Computed values

[r²SCAN] cesium yttrium sulfide (CsY5S8) (C2/m, no. 12), (001) plane strained biaxially by -3.6%: theoretical band gap = 2.36 eV
[WC] magnesium platinum boride (Mg2Pt4B) (Cmmm, no. 65): theoretical band gap = 0.00 eV